Simulation summary

crystal	symmetry	case	functional	remark	result
Si(100)-2×1 fully covered by H–Si–Si–OH dimers with the same orientation along the row	-	full inhibitor layer of (dimethylamino)trimethylsilane (bound by SiMe3(NMe2) + H* → SiC3H9* + C2H7N), 1.18 nm² cell, 3.4 molecules per nm²	rev-vdW-DF2//r²SCAN+rVV10	r2SCAN+rVV10 missed its lab check on layers' densities and losses	mean reaction energy per molecule -0.81 eV; reaction energy of putting back the most weakly held molecule -0.87 eV
the gas-phase reaction Fe(iPr-amd)2 → Fe(iPr-amd) + iPr-amd	-	iPr-amd: N,N'-diisopropylacetamidinato	ωB97M-V//PBE0-D3(BJ)	not checked against measurements; a ground state's spin is unsure	bond dissociation enthalpy at 298 K 428.5 kJ/mol; Gibbs energy of reaction at 298 K and 1 bar 365 kJ/mol; Gibbs energy of reaction at 500 K and 1 bar 318 kJ/mol; Gibbs energy of reaction at 700 K and 1 bar 272 kJ/mol
CoSi2	Fm-3m	free-standing (100) nanofilm (thickness 0.71 nm), 5 atomic layers, both faces Si-terminated, with 7.1 Cl atoms/nm² adsorbed in an ordered layer on the top face	RPBE on rescaled r²SCAN geometries	-	density of states at the Fermi level (per atom of the conductor) 0.419 states/(eV atom)
the aqueous cleavage of the Si-O bond of SiF3-OB(OH)2 (a cluster model of borosilicate glass) by HF	-	3 further explicit waters, etchant at 1 mol/L, associative path	DLPNO-CCSD(T)/CBS//B3LYP-D4 plus ωB97M-V/SMD solvation	this method missed its lab check; the change with temperature is unreliable	log10 of the Eyring rate per bond in s⁻¹ (80 °C, 1 mol/L of etchant) 5.7
a-In–Ga–Zn–O with cation ratio In:Ga:Zn = 1:1:4	-	O atom (bonded to 1 In, 1 Ga and 1 Zn; 2.44 Å from the defect) at interstitial H (charge -1; as a hydroxyl; nearest metals Zn at 2.4 Å, Zn at 2.4 Å, Ga at 3.1 Å, In at 3.4 Å and Ga at 3.4 Å)	LAK on r²SCAN geometries	such values missed their lab check; a learned potential made the glass; metals trap two of the electrons, and in HSE06 such forms are almost never as stable as charge +1	quadrupole coupling C_Q of ¹⁷O 4.35 MHz
WSe2 multilayer with 3 layers ordered AbA, BaB, AbA from bottom to top	-	sites lettered from the bottom, anions in capitals	rev-vdW-DF2	not checked against measurements	valence band maximum relative to the vacuum above -5.142 eV; conduction band minimum relative to the vacuum above -4.001 eV
a single Mn adatom on monolayer 1T-HfS2	-	-	DFT-PBEsol	the same calculation in r2SCAN+rVV10 missed its lab check on metal adatoms	adsorption energy from the free atom (negative if bound) -3.407 eV
amorphous Si2N2O surface terminated with 1.7 NH2, 3.4 OH and 3.4 NH groups per nm²	-	tetrakis(dimethylamido)hafnium adsorbed, 1.18 nm² cell	ωB97M-V//r²SCAN+rVV10	not checked against measurements; crowded by its periodic images; one patch of a glass that a learned potential made; the adsorbed molecule has a nearly broken bond; the slab has a lower form	molecular adsorption energy (negative if bound) -1.70 eV